{"compound": "NaBC", "space_group": "P6_3/mmc", "method": "GGA-PBEsol", "calculated smallest direct gap [eV]": 0.803}
{"compound": "MgCd3Zn2Se6", "space_group": "P3m1", "system": "+2.4% biaxial (11-20) strain at constant perpendicular cell length", "method": "SCAN", "calculated smallest direct gap [eV]": 1.041}
{"compound": "Cu2CdIn2Se5", "space_group": "Cm", "method": "HSE", "calculated smallest direct gap [eV]": 0.626}
{"compound": "BeZnS2", "space_group": "P-4m2", "system": "-1.5% uniaxial strain along [001]", "method": "optB88-vdW", "calculated smallest direct gap [eV]": 3.266}